Task: estimate the r2SCAN+rVV10 result for CO on the chlorinated (-111) surface of monoclinic HfO2, carrying 2.3 terminal and 6.9 bridging Cl per nm² (coverage 0.76 per nm², intact).
Answer: shortest nonbonded distance from adsorbate C to surface Cl 3.40 Å and largest change in C-O bond length on adsorption -0.001 Å

Q: What does r2SCAN+rVV10 give for EtCOOH adsorbed on Si(100)-(2×1), with one Cl on each dimer atom (coverage 0.85 per nm², intact) (remark: at best metastable, as a reacted form is lower in r2SCAN+rVV10)?
A: The shortest nonbonded distance from adsorbate C to surface Cl is 3.27 Å.